r2SCAN, from the optical spectrum predicts that the magnesium tantalum nitride Mg5Ta3N8 (space group R-3m, #166) (wavelength: 633, thickness: 10) has a plasma frequency of the Drude term of 3.33 eV.
r2SCAN+rVV10, from the optical spectrum gives the titanium copper antimonide Ti2CuSb3 (space group P-4m2, #115) a plasma frequency of the Drude term of 3.62 eV.
r2SCAN+rVV10, from the optical spectrum predicts that LiRhPb4 intermetallic (space group I4/mcm, #140) has a plasma frequency of the Drude term of 3.74 eV.
r2SCAN, from the optical spectrum gives TiPtZn2 intermetallic (space group F-43m, #216) a plasma frequency of the Drude term of 2.24 eV.
r2SCAN, from the optical spectrum predicts that half-Heusler CoNbSb has a plasma frequency of the Drude term of 3.02 eV.
r2SCAN, from the optical spectrum gives Ge3Si3V10 (space group Fmm2, #42) a plasma frequency of the Drude term of 1.48 eV.
r2SCAN+rVV10, from the optical spectrum gives the niobium iron silicide NbFeSi (space group Pnma, #62) a plasma frequency of the Drude term of 2.51 eV.
r2SCAN, from the optical spectrum gives cubic Laves phase Fe2Sc a plasma frequency of the Drude term of 3.59 eV.
r2SCAN, from the optical spectrum predicts that the nickel platinum silicide Ni7PtSi8 (space group P-1, #2) has a plasma frequency of the Drude term of 4.49 eV.
r2SCAN, from the optical spectrum predicts that Co3Ni (space group P63/mmc) has a plasma frequency of the Drude term of 6.41 eV.
r2SCAN, from the optical spectrum predicts that Bi3Cu2O14Sb3 (space group R-3m, #166) has a plasma frequency of the Drude term of 0.51 eV.
PBEsol, from the optical spectrum gives the niobium sulfide NbS (space group P-6m2, #187) (wavelength: 633, thickness: 10) a plasma frequency of the Drude term of 6.24 eV.
r2SCAN, from the optical spectrum gives the zirconium zinc oxide Zr3Zn2O (space group P4132, #213) a plasma frequency of the Drude term of 2.36 eV.
r2SCAN, from the optical spectrum predicts that Sc4Bi2O (space group I4/mmm) has a plasma frequency of the Drude term of 2.42 eV.
r2SCAN, from the optical spectrum predicts that Sc2PdIn8 (space group P4/mmm) has a plasma frequency of the Drude term of 4.94 eV.
r2SCAN, from the optical spectrum gives the erbium rhodium germanide Er2Rh12Ge7 (space group P-6, #174) a plasma frequency of the Drude term of 2.08 eV.
r2SCAN, from the optical spectrum predicts that Fe5Zn4 intermetallic (space group I4/mmm, #139) has a plasma frequency of the Drude term of 5.66 eV.
r2SCAN, from the optical spectrum gives Sc4PtGa3 intermetallic (space group Pmm2, #25) a plasma frequency of the Drude term of 3.10 eV.
r2SCAN, from the optical spectrum predicts that Pd6Ag3Ge (space group C2/m) has a plasma frequency of the Drude term of 5.10 eV.
PBEsol, from the optical spectrum gives NiGaSn intermetallic (space group F-43m, #216) (wavelength: 555, thickness: 200) a plasma frequency of the Drude term of 7.20 eV.
r2SCAN, from the optical spectrum gives the hafnium nickel boride HfNi2B2 (space group I4/mmm, #139) a plasma frequency of the Drude term of 4.95 eV.
r2SCAN, from the optical spectrum gives PrNi2Bi2 intermetallic (space group P4/nmm, #129) a plasma frequency of the Drude term of 3.81 eV.
r2SCAN, from the optical spectrum predicts that Sc3SiTe2 (space group C2/m, #12) has a plasma frequency of the Drude term of 3.29 eV.
r2SCAN, from the optical spectrum predicts that La3IrSn intermetallic (space group Pnma, #62) has a plasma frequency of the Drude term of 1.60 eV.